DFT results

When BeCuAgGeTe<sub>4</sub> in I-4 is calculated with MACE-MPA-0 (machine-learned potential), the E<sub>form</sub> is -0.15 eV atom⁻¹.